Simulation summary

Crystal & Case & Theory & Remark & Result \\
\hline
aqueous-phase scission of the tantalum–oxygen bond in TaO(OH)2-OTaO(OH)2 (a molecular model for Ta2O5) by HF & 2 further explicit waters, etchant at 1 mol/L, an alternative to the lowest path found, a path on which the metal first binds the new group & ωB97M-V/SMD//B3LYP-D4 & this method missed its lab check; the metal has fewer neighbors than in many solids, so may react far more easily than its film; the metal may hold too few waters; ωB97M-V's barriers on metals are below measured ones; forms with a further bridge, which can be much lower, were left out & Gibbs energy barrier at 25 °C (largest rise from the reactants or any minimum reached first) 74.0 kJ/mol \\
GaAs & W substituting for Ga, charge +1, spin 1, about Td symmetry, nucleus: Ga with 4 As at 2.45 to 2.46 Å, 8.01 Å from the atom with the most spin, mean of 12 alike & r2SCAN on HSE06 geometries & the isotropic part lacks core polarization; in a test radical the isotropic part was over 25% off the all-electron value & isotropic ⁶⁹Ga hyperfine coupling a 2.59 MHz; axial ⁶⁹Ga hyperfine coupling b (A∥ = a + 2b) 0.20 MHz \\
monoclinic ZrO2 & Ca–Si complex (Ca(Zr)–Si(Zr)), charge -1, spin 1/2, about C1 symmetry, nucleus: Zr with 7 O at 2.07 to 2.26 Å, 2.26 Å from the atom with the most spin & hybrid DFT (HSE06) & this charge is never the stable one; the isotropic part is numerically unsure by about 3 MHz; the isotropic part lacks core polarization & principal ⁹¹Zr hyperfine value (smallest in size) 11.2 MHz; principal ⁹¹Zr hyperfine value (middle in size) 12.1 MHz; principal ⁹¹Zr hyperfine value (largest in size) 13.0 MHz \\
initially bare InP(110), after adsorbing 5.4 Br per nm² & 1.47 nm² cell & HSE06//r2SCAN+rVV10 & a rebuilt layer, which a real surface needn't reach; r2SCAN+rVV10 missed its lab check on level shifts & highest occupied level of the slab's upper half (relative to vacuum) -7.00 eV; lowest unoccupied level of the slab's upper half (relative to vacuum) -5.14 eV \\